| crystal | symmetry | system | theory | result |
|---|---|---|---|---|
| hcp Pd | - | (0001) surface, t_film = 11.4 Å | DFT (PBEsol) | DOS within ~0.2 eV of EF 2.315 states/eV per atom |
| PdSbTe | P213 | (001) surface, 6.6 Å film | PET-MAD-S 1.6 (machine-learned potential) | specific surface energy 0.39 J/m² |